Within ωB97M-V/SMD//B3LYP-D4 with 12 explicit outer waters and a learned potential's vibrations, the aqueous conversion of [SiO(C6H5O)(OH)2]⁻ (tetrahedral, singlet, ligand bound by 1 phenolic O) to [Si(C6H5O)(OH)4]⁻ (trigonal bipyramidal, singlet, ligand bound by 1 phenolic O) (balanced by liquid water; ligand, in any protonation state: phenolate) (remark: not checked against measurements; unsure by about 10 kJ/mol) is found to have a standard Gibbs free energy change at 25 °C of 22.0 kJ mol⁻¹.